Simulation summary

Within r2SCAN0, SnGe3Si6 (space group R3m) (+2.4% biaxial strain in the (0001) plane) is found to have a cell volume per atom of 22.8 Å³ per atom.
intermetallic Ta2W3Mo2 (space group R-3m) was studied in r²SCAN, where its a equals 4.508 Å, its c equals 19.44 Å, its ρ equals 16.09 g/cc and its average nearest-neighbor distance equals 2.742 Å.
Within SevenNet-0 (machine-learned potential), La5ScIn2N2 (lanthanum scandium indium nitride) (space group I4/mmm) is found to have a formation energy per atom of -0.92 eV per atom.
GdRbO2 (gadolinium rubidium oxide) (space group R-3m) was studied in HSE12s, where its calculated bandgap energy equals 2.07 eV.
Within BEEF-vdW, intermetallic LuCd2 (space group P6/mmm) is found to have a formation energy per atom of -0.21 eV per atom.
Within LDA, LuCuSi (lutetium copper silicide) (space group P63mc) (ε_biax = +2% in the (0001) plane) is found to have a D(E) averaged from about 0.2 eV below to about 0.2 eV above EF of 0.162 states/eV per atom, an energy difference ΔE with respect to the unstrained lattice of 9.200 meV per atom and an avg. in-plane stress (+ = tension) of 4.681 GPa.
Within LDA, ZrMo2Se8 (zirconium molybdenum selenide) (space group C2/m) (remark: doubtful: it includes the strain energy of another functional's geometry) is found to have a formation energy per atom of -0.33 eV per atom.
anti-CdI2-type Ta2C was studied in r²SCAN, where its D(E) averaged from about 0.2 eV below to about 0.2 eV above EF equals 0.224 states/eV per atom, its average electron speed at the Fermi level equals 5.017 10⁵ m/s, its isotropically averaged Drude plasma energy equals 3.809 eV, its in-plane Drude plasma frequency equals 3.665 eV, its ħω_p,c equals 4.083 eV and its orientation-averaged ρλ product equals 22.43 10⁻¹⁶ Ω m².